First-principles data

## ZrSeTe [P-6m2], Sb substituting for Te, 25% Sb
rev-vdW-DF2 results
density of states within about 0.4 eV of the Fermi level: 0.596 states/eV per atom

## V2C [P-3m1]
PBE results
density of states within about 0.2 eV of the Fermi level: 0.505 states/eV per atom
mean Fermi velocity: 2.252 10⁵ m/s

## In4Sb3As [P-43m], Pb substituting for In, 1 in 16
revTPSS results
remark: doubtful
net spin moment of the cell: 0.119 μB
largest spin moment on one atom: 0.012 μB

## zinc-blende ZnSe (110) surface [F4̄3m], thickness t = 11.9 Å
PBE+D3 results
ionization energy: 5.8 eV
lab value: ionisation energy = 6.82 eV ((110) face, photothreshold)

## trigonal MnNb₂ (0001) surface [P3̄m1], thickness t = 5.7 Å
LDA results
remark: doubtful
calculated band gap: 0.0 eV

## Sc2BC2 [Fmmm]
r2SCAN results
lattice constant a: 4.724 Å
lattice constant b: 4.725 Å
lattice constant c: 10.67 Å
density: 3.479 g/cm³
mean distance to the nearest neighbour: 1.780 Å
mean distance from Sc to its 5 nearest neighbours: 2.340 Å

## hexagonal MnSb (112̄0) surface [P6₃/mmc], thickness t = 4.0 Å
PBE results
work function: 4.4 eV

## monoclinic SbGaSe₂Te [Cm], ultrathin sheet, 1L
rev-vdW-DF2 results
density of states within about 0.2 eV of the Fermi level: 0.148 states/eV per atom

## ordered MoSi₀.₅Ge₀.₅, film with its surfaces parallel to the (100) planes, around 10 angstroms thick, outermost molybdenum swapped out for vanadium
PBE results
work function: 4.1 eV

## hexagonal TiO₂ [P6₂22]
LAK results
calculated smallest direct gap: 4.161 eV
lab value: TiO2 (anatase, I41/amd): smallest direct gap = 3.5 eV

## trigonal ordered InSe₀.₅S₀.₅ [P3̄m1], ultrathin sheet, 1L
HSE06@PBE results
calculated band gap: 2.4 eV

## monoclinic Zn₂MgO₃ [Cm], neutral missing magnesium atom (VMg) (site 1 of 2), 36-atom supercell
PBEsol results
remark: doubtful: the moment doesn't fit the electron count, so bands are partly filled on this k-mesh
net spin moment of the cell: 1.887 μB
largest spin moment on one atom: 0.217 μB

## orthorhombic ordered In₀.₂₅Ga₀.₇₅Sb [Pmm2]
MACE-MPA-0 (machine-learned potential) results
bulk modulus: 47 GPa

## rhombohedral ordered AlTe₀.₅Se₀.₅ [R3m], ultrathin sheet, 4L
PET-OMat-S+D3(BJ) (machine-learned potential) results
cleavage energy: 0.3 J/m2

## monoclinic Zn₄MgS₄Se [Cm], neutral selenium antisite on the sulfur site (SeS) (site 3 of 4), 30-atom supercell
PBEsol results
mean outward shift of the defect site's first shell of neighbours: 0.088 Å
largest shift of a host atom: 0.091 Å

## rutile GeO₂ (100) surface [P4₂/mnm], thickness t = 13.3 Å
rSCAN results
ionization energy: 8.9 eV